The H-N pair (H$_{i}$–N$_{i}$) in wurtzite AlN (charge -1, spin 1/2, about Cs symmetry, nucleus: Al with 5 N at 1.92 to 1.99 Å, 1.94 Å from the atom with the most spin, mean of 2 alike) was studied in hybrid DFT (HSE06) (remark: this charge is never the stable one; the isotropic part lacks core polarization), where its smallest-magnitude principal component of A(²⁷Al) equals -21.8 MHz, its intermediate-magnitude principal value of the ²⁷Al hyperfine tensor equals -28.0 MHz and its largest-magnitude principal value of the ²⁷Al hyperfine tensor equals -29.7 MHz.
The Mg-vacancy pair (Mg$_{Al}$–V$_{O}$) in alpha-Al$_2$O$_3$ (R-3c) (charge 0, spin 1/2, about C1 symmetry, nucleus: Al with 5 O at 1.80 to 1.96 Å, 2.91 Å from the atom with the most spin) was studied in hybrid DFT (HSE06) (remark: the isotropic part lacks core polarization), where its smallest-magnitude principal component of A(²⁷Al) equals 46.1 MHz, its intermediate-magnitude principal value of the ²⁷Al hyperfine tensor equals 46.2 MHz and its largest-magnitude principal value of the ²⁷Al hyperfine tensor equals 70.5 MHz.